Computed values

r²SCAN+U+rVV10 gives FeP₅O₁₅ in P2₁/m a local magnetic moment on Fe of 4.09 μB.
DFT-r2SCAN gives IrCoTa in C2/m a local magnetic moment on Ta of -0.06 μB.
DFT-r2SCAN predicts that CrFe14Ge in Cmmm has a local magnetic moment on Cr of -2.83 μB and a local magnetic moment on Ge of -0.09 μB.
DFT-r2SCAN gives NiCo₆Ti₅ in Immm a local magnetic moment on Ni of 0.76 μB.
r²SCAN+rVV10 predicts that OsCl6 in P-31m has a local magnetic moment on Os of 1.12 μB and a local magnetic moment on Cl of 0.07 μB.
r²SCAN+rVV10 predicts that Cs2Pt3USe6 in Fmmm has a local magnetic moment on U of 1.91 μB.
DFT-r2SCAN predicts that RhAcSbO in P4/nmm has a local magnetic moment on Rh of 0.27 μB.
DFT-r2SCAN predicts that TiNp₃Na₄S₈ in R-3m has a local magnetic moment on Np of 3.59 μB and a local magnetic moment on Ti of 1.00 μB.
DFT-r2SCAN gives Gd2Cu2Tl in Cmmm a local magnetic moment on Gd of 7.18 μB.
DFT-r2SCAN gives Sc3ZrSn2 in Cmmm a local magnetic moment on Zr of 0.70 μB and a local magnetic moment on Sn of -0.06 μB.
DFT-r2SCAN gives AmLa₃O₇ in Cmcm a local magnetic moment on Am of 3.96 μB.
DFT-r2SCAN gives Cu₂F₃ in Imm2 a local magnetic moment on Cu of 0.42 μB.
DFT-r2SCAN gives fluorite europium difluoride a local magnetic moment on Eu of 6.78 μB.
r²SCAN+U predicts that MoCaKF₆ in P-31c has a local magnetic moment on Mo of 1.76 μB and a local magnetic moment on F of 0.03 μB.
DFT-r2SCAN predicts that CsK2NpO4 in C2/m has a local magnetic moment on Np of 1.72 μB.
DFT-r2SCAN predicts that ScNpZrO6 in P42nm has a local magnetic moment on Np of 1.83 μB.
r²SCAN+U gives Cr2UVO8 in Cmmm a local magnetic moment on Cr of 2.41 μB, a local magnetic moment on U of 0.20 μB and a local magnetic moment on V of 0.91 μB.
DFT-r2SCAN predicts that UCoBaS₃ in Cmcm has a local magnetic moment on Co of -1.65 μB and a local magnetic moment on U of 2.23 μB.
r²SCAN+U+rVV10 predicts that Cs2KVBr6 in Fm-3m has a local magnetic moment on V of 1.84 μB.
r²SCAN+U gives Rb2InPuBr6 in P21/c a local magnetic moment on Pu of 4.81 μB.
DFT-r2SCAN predicts that Np2AsON in P3m1 has a local magnetic moment on As of -0.19 μB, a local magnetic moment on O of -0.05 μB and a local magnetic moment on N of -0.20 μB.
r²SCAN+U+rVV10 predicts that MnH₂I₂ in C2/m has a local magnetic moment on Mn of 4.63 μB and a local magnetic moment on I of 0.06 μB.
r²SCAN+U+rVV10 predicts that TiTlK₂Cl₆ in P-1 has a local magnetic moment on Ti of 0.83 μB.
r²SCAN+rVV10 predicts that AmRbGeS₄ in P2₁ has a local magnetic moment on Am of 5.88 μB.